Formula & Symmetry & Case & Theory & Remark & Result \\
\hline
Bi$_{5}$SbTe$_{9}$ & - & two-dimensional structure, +1% biaxial strain in its plane & r2SCAN+rVV10 & - & directionally averaged hole effective mass (harmonic mean) 0.851 m_0 \\
W$_{3}$MoS$_{4}$Se$_{4}$ & P3m1, no. 156 & +1.2% uniaxial strain along [1-100] & PBE+D3(BJ) & - & directionally averaged hole effective mass (harmonic mean) 0.794 m_0; strain-induced change in total energy 1.639 meV per atom; uniaxial tensile stress (negative in compression) 2.449 GPa \\
Ga$_{4}$AlP$_{5}$ & R3m, no. 160 & +6.75% shear strain between [11-20] and [1-100] & LAK & - & directionally averaged hole effective mass (harmonic mean) 0.294 m_0 \\
Sr$_{2}$SnZrO$_{6}$ & I4/m, no. 87 & - & PBEsol & doubtful & directionally averaged hole effective mass (harmonic mean) 2.381 m_0 \\
Al$_{3}$AsSb$_{2}$ & Cc, no. 9 & - & PBE & - & directionally averaged hole effective mass (harmonic mean) 0.196 m_0 \\
Pb2SnTiO6 & P4/mmm & - & PBEsol & - & directionally averaged hole effective mass (harmonic mean) 0.469 m_0 \\
AlNbC$_{2}$ & P6$_{3}$mc, no. 186 & on the lattice of GaNbC2 & PBEsol+SOC & - & directionally averaged hole effective mass (harmonic mean) 0.793 m_0 \\
HfSiO4 & Fmmm & +2.4% biaxial strain in the (100) plane & PBEsol & doubtful & directionally averaged hole effective mass (harmonic mean) 1.614 m_0; strain-induced change in total energy 10.10 meV per atom \\
zirconium germanate (ZrGeO$_{4}$) & Pmn2$_{1}$, no. 31 & - & PBE & - & directionally averaged hole effective mass (harmonic mean) 1.855 m_0 \\
Pb$_{3}$HfF$_{10}$ & Pmmm, no. 47 & - & LDA & doubtful & directionally averaged hole effective mass (harmonic mean) 1.742 m_0 \\
Zn3S2Se & I-4m2 & -0.5% biaxial strain in the (001) plane & LDA & - & directionally averaged hole effective mass (harmonic mean) 0.300 m_0; strain-induced change in total energy 0.290 meV per atom; average of the two in-plane principal stresses (tension taken as positive) -0.482 GPa \\
MgTe & P63mc & at 3 GPa & r2SCAN & - & directionally averaged hole effective mass (harmonic mean) 0.513 m_0 \\
HfSnSi$_{2}$O$_{8}$ & P2, no. 3 & - & PBEsol & doubtful & directionally averaged hole effective mass (harmonic mean) 2.468 m_0 \\
LaLuAl2O6 & P-3m1 & +2.25% biaxial strain in the (11-20) plane & r2SCAN & - & directionally averaged hole effective mass (harmonic mean) 1.945 m_0; strain-induced change in total energy 8.161 meV per atom; average of the two in-plane principal stresses (tension taken as positive) 4.933 GPa \\
InGa$_{5}$Al$_{2}$Se$_{8}$ & P3m1, no. 156 & - & r2SCAN+D3(BJ) & - & directionally averaged hole effective mass (harmonic mean) 0.364 m_0 \\
Cd$_{6}$Se$_{5}$Te & R3, no. 146 & - & LDA & - & directionally averaged hole effective mass (harmonic mean) 0.137 m_0 \\
KAlZr$_{2}$O$_{6}$ & Amm2, no. 38 & - & LDA & doubtful & directionally averaged hole effective mass (harmonic mean) 2.336 m_0 \\
Zn$_{2}$SO$_{4}$ & P2/c, no. 13 & -1.5% biaxial strain in the (001) plane & PBE+D3(BJ) & - & directionally averaged hole effective mass (harmonic mean) 0.666 m_0; strain-induced change in total energy 1.600 meV per atom; average of the two in-plane principal stresses (tension taken as positive) -1.149 GPa \\
LaTaO4 & P-4m2 & - & r2SCAN & - & directionally averaged hole effective mass (harmonic mean) 7.554 m_0 \\
WMo3Te8 & Pmm2 & +1.6% biaxial strain in the (010) plane, other dimensions held & TASK & - & directionally averaged hole effective mass (harmonic mean) 1.140 m_0 \\
tin monoxide (SnO) & Pmn2$_{1}$, no. 31 & -3% biaxial strain in the (010) plane & LAK & - & directionally averaged hole effective mass (harmonic mean) 0.969 m_0 \\
MgZnSe$_{2}$ & R-3m, no. 166 & +2% uniaxial strain along [0001], other dimensions held & PBEsol & - & directionally averaged hole effective mass (harmonic mean) 0.543 m_0; strain-induced change in total energy 3.288 meV per atom; uniaxial tensile stress (negative in compression) 2.485 GPa \\
YLuTa$_{2}$O$_{8}$ & C2, no. 5 & - & PBE & - & directionally averaged hole effective mass (harmonic mean) 1.880 m_0 \\
ScIn3O6 & R3 & +1% uniaxial strain along [11-20] & LDA & doubtful & directionally averaged hole effective mass (harmonic mean) 1.892 m_0 \\